DFT results

PBEsol on HSE06 geometries predicts that the Ag_{Mg} defect in MgO (magnesium oxide) (Fm-3m, no. 225) (charge +2, spin 1/2, about D4h symmetry) has a N↑ − N↓ summed over all Ag atoms of 0.30 electrons, a N↑ − N↓ summed over all Mg atoms of 0.01 electrons and a N↑ − N↓ summed over all O atoms of 0.68 electrons.

HSE06 gives the Ag_{Zr} defect in monoclinic zirconia (P21/c, no. 14) (defect charge +2, electron spin 1/2, point symmetry ~C1) (remark: a lower, rearranged state exists) a N↑ − N↓ summed over all Ag atoms of 0.00 electrons, a N↑ − N↓ summed over all O atoms of 1.04 electrons and a N↑ − N↓ summed over all Zr atoms of -0.03 electrons.